Computed values

## H2O_ads + Cl_ads → HCl_ads + OH_ads on mixed Al/Cu-terminated η2-CuAl(001) (b < c < a)
harmonic transition-state theory on optB88-vdW//rev-vdW-DF2 results
remark: the same calculation in rev-vdW-DF2 missed its lab check on barriers
log₁₀(k_−1/s⁻¹), reverse step, per site with θ = 1 for each reacting adsorbate, T = 300 °C: 12.0

## NH2/H-terminated AlN(10-10) surface, with one NH2 atop every topmost Al and one H atop every topmost N, recoil ejection of Al(NH2) from the surface, outward momentum normal to the surface imparted to the entire Al(NH2) moiety, attached via 3 Al–N bonds with its Al lying 2.49 Å beneath the topmost atom, 0.93 nm² simulation cell, 0 K
PBEsol on r²SCAN geometries results
remark: not checked against measurements
energy cost of removing a neutral Al(NH2) group with both fragment and surface held rigid: 9.54 eV

## (001) silicon with a SiO2 overlayer, Si dangling bond (backed by three Si, a centre of the Pb family) near the interface, 0.9 Å into the Si from interface 1, total charge 0, reaction: Si-F + H2O → Si-OH + HF
r²SCAN+rVV10 results
remark: one path at one site in one model; the products have a lower arrangement; not checked against measurements
ΔE of the final state (reference: passivated site alone at q = 0 and free H2O): 0.05 eV

## amorphous Ga-Zn oxide (Ga:Zn = 1:2), O atom (bonded to 1 Ga and 3 Zn; 3.20 Å from the defect) at interstitial H (charge -1; as H on metal; nearest metals Zn at 1.6 Å, Zn at 1.7 Å, Ga at 2.7 Å, Zn at 3.0 Å and Ga at 3.5 Å)
r2SCAN results
remark: such values missed their lab check; a learned potential made the glass; usually not the lowest form at this charge; includes a lasting rearrangement of the glass
¹⁷O C_Q: 2.68 MHz
asymmetry parameter of the nuclear quadrupole interaction: 0.84

## (101) face of alpha-cristobalite SiO2 carrying 4.9 hydroxyls per square nanometre as single silanols, O atom (in H2IO3Si; bonded to H and O; accepting an H bond from O, donating an H bond to O) of the adsorbed product of the step O-SiH2I* + O3 → O-SiHI(OOOH)* (earlier: SiH2I2 binds at O-H and loses I as HI), adsorbate coverage of 0.61 per nm²
r²SCAN+rVV10 results
remark: the product may have lower forms
bond distance R(O–H): 0.99 Å
bond length d(O-O): 1.41 Å
H···acceptor distance of the hydrogen bond accepted from O: 1.88 Å
H···O hydrogen-bond length (as donor): 1.80 Å
height z (z = 0 at the top heavy atom of the adsorbate-free surface): 1.1 Å

## bare W(110), Cl atom (bonded to 3 W of the surface; one of 3 alike) of reacted NbCl5 (split into Cl2Nb (on W) and 3 × Cl (on W)), coverage 0.88 per nm²
RPBE ΔSCF on r²SCAN+rVV10 geometries results
remark: its lab check passed, but had no case like this; other products may be lower
E_B(Cl 2p3/2) (E_F = 0, calibrated to one experimental line): 199.50 eV

## pristine TiN (100) facet, surface Ti atom (bonded to 5 N, and to O of the adsorbate; 0.1 Å below the adsorbate-free surface's top heavy atom; one of 4 alike) beside the adsorbed product of the step CCTBA → CO* + C11H10Co2O5* (CCTBA dissociates at its Co-C bond), adsorbate coverage of 0.86 per nm²
RPBE ΔSCF on r²SCAN+rVV10 geometries results
remark: its lab check passed, but had no case like this; the product may have lower forms
Ti 2p3/2 core-level shift with respect to the substrate line: 0.24 eV

## baddeleyite (ZrO2), complex of Y incorporated on the Zr sublattice and La incorporated on the Zr sublattice (YZr–LaZr), charge -1, spin 1/2, about C1 symmetry, nucleus: Zr with 7 O at 2.04 to 2.34 Å, 4.02 Å from the atom with the most spin
DD-PBE0 on HSE06 geometries results
remark: this charge is never the stable one; the isotropic part is numerically unsure by about 3 MHz; the isotropic part lacks core polarization
isotropic component of the ⁹¹Zr hyperfine tensor: -8.12 MHz

## alpha-Ga2O3, P incorporated on the O sublattice (PO), q = +5, P relaxed off-site to a vacancy–interstitial-like geometry, no electron–phonon scattering, defect density 1e20 cm⁻³, T = 300 K, relaxation time approximation
HSE06 (partly with r²SCAN force constants) + T-matrix and Boltzmann transport results
remark: the same calculation in r2SCAN missed its lab check on dopants that give free carriers; the defect's scattering is probably a little low
phonon frequency at 50% cumulative lattice thermal conductivity: 2.1 THz
phonon mean free path at 50% cumulative thermal conductivity: 40 nm

## amorphous In-Ga oxide (In:Ga = 1:2), O atom (bonded to 1 In and 2 Ga at 1.86 to 2.13 Å), defect-free, quenched sample 3
LAK on r²SCAN geometries results
remark: such values missed their lab check; a learned potential made the glass
¹⁷O C_Q: 2.10 MHz

## gas-phase H2O activation by MoI4 through oxidative addition to yield MoH(OH)I4
PBE0-D3(BJ) on a saddle from the learned potential OrbMol-v2 results
remark: not checked against measurements; DFT didn't confirm this saddle
saddle-point electronic energy on the singlet PES relative to the reactant asymptote: 198.3 kJ mol⁻¹

## amorphous ternary oxide containing indium and gallium in a mole ratio of 1 to 5, Ga atom (bonded to 6 O; to 5 O without the defect; 2.26 Å from the defect) at interstitial H (charge -1; as a hydroxyl; nearest metals Ga at 2.2 Å, Ga at 2.3 Å, Ga at 2.3 Å, Ga at 2.6 Å and Ga at 2.7 Å)
r2SCAN results
remark: not checked against measurements; a learned potential made the glass; metals trap two of the electrons, and in HSE06 such forms are almost never as stable as charge +1; includes a lasting rearrangement of the glass; without the cell's charged background, about 0.2 eV higher per unit of positive charge; with the core hole its sign may differ
initial-state chemical shift of the Ga 1s binding energy from its mean in the defect-free film: -0.15 eV
change in the atom's initial-state Ga 1s binding energy on introducing the defect: -0.33 eV